According to r2SCAN, Nb6Mn16Si7 in Fm-3m has a formation energy from the elements of -0.30 eV atom⁻¹. According to r2SCAN+rVV10, MnGeP₂ chalcopyrite has a formation energy from the elements of -0.26 eV atom⁻¹. According to r2SCAN, EuCO₃ in Pmmn has a formation energy from the elements of -2.31 eV atom⁻¹. According to BEEF-vdW, LaScTe₃ in Pnma has a formation energy from the elements of -1.42 eV atom⁻¹. At the r2SCAN+rVV10 level, NdMnB₂O₈ in P1̄ shows a formation energy from the elements of -2.34 eV atom⁻¹. According to r2SCAN+rVV10, Cs₆Cd₂O₅ in C2/m has a formation energy from the elements of -1.26 eV atom⁻¹. According to r2SCAN+D4, ArCuSe in P4/nmm has a formation energy from the elements of -0.06 eV atom⁻¹. At the r2SCAN level, Tl₂HgGeSe₄ in I4̄2m shows a formation energy from the elements of -0.41 eV atom⁻¹. At the r2SCAN level, Li₃La₃W₂O₁₂ in P1 shows a formation energy from the elements of -2.94 eV atom⁻¹. At the r2SCAN+U level, β-CrPO4 in Cmcm shows a formation energy from the elements of -2.47 eV atom⁻¹. According to r2SCAN+rVV10, AuTlP in C2/m has a formation energy from the elements of -0.07 eV atom⁻¹. At the PBE level, ZnTiN₂ in Pna2₁ shows a formation energy from the elements of -0.84 eV atom⁻¹. According to r2SCAN+U, CaMnF₄ in I4/mcm has a formation energy from the elements of -3.58 eV atom⁻¹. At the r2SCAN+U level, VOF in Pca2₁ shows a formation energy from the elements of -2.82 eV atom⁻¹. According to HSE06, Sc₂Ti₂O₇ in C2/m has a formation energy from the elements of -3.46 eV atom⁻¹. At the r2SCAN+rVV10 level, LiInI₄ in I4̄ shows a formation energy from the elements of -0.86 eV atom⁻¹. At the r2SCAN+rVV10 level, Cs₂AgAsI₆ in P3̄m1 shows a formation energy from the elements of -0.88 eV atom⁻¹. At the r2SCAN+U level, SrFe(SO₄)₂ in P1̄ shows a formation energy from the elements of -2.05 eV atom⁻¹. At the r2SCAN level, TiV2Si3 in P63/mmc shows a formation energy from the elements of -0.20 eV atom⁻¹. According to r2SCAN+U, Fe2(PO4)Cl in Fddd has a formation energy from the elements of -1.85 eV atom⁻¹. At the r2SCAN+D4 level, LiClO₄·3H₂O in P6₃mc shows a formation energy from the elements of -0.93 eV atom⁻¹. As measured, it has a formation enthalpy of -310.22 kcal/mol for LiClO4(H2O)3 (298 K). According to PBEsol, Ba3Nb4O12 in P4/mmm has a formation energy from the elements of -2.94 eV atom⁻¹. According to r2SCAN, DyRh₄Pb in F4̄3m has a formation energy from the elements of -0.43 eV atom⁻¹. At the r2SCAN+rVV10 level, K2ReI2Cl4 in I4/mmm shows a formation energy from the elements of -1.32 eV atom⁻¹.